Computed values

## 0.25 ML O(hcp)/Ru(0001)-(2×2), surface Ru atom (bonded to 9 Ru, and to O and C of the adsorbate; 1.2 Å below the adsorbate-free surface's top heavy atom; one of 2 alike) beside reacted W(CO)6 (split into C5O5W (on Ru) and CO (on Ru)), 0.99 nm⁻² coverage
r²SCAN ΔSCF on r²SCAN+rVV10 geometries results
remark: its lab check passed, but had no case like this; other products may be lower
Ru 3d5/2 core-level binding energy relative to EF (calibrated against one experimental peak): 279.82 eV
XPS chemical shift of Ru 3d5/2 from the substrate component: -0.17 eV
Ru 3d5/2 BE shift from the substrate line (initial-state part only): -0.16 eV
final-state (screening) contribution to the Ru 3d5/2 binding energy shift from the substrate line: -0.01 eV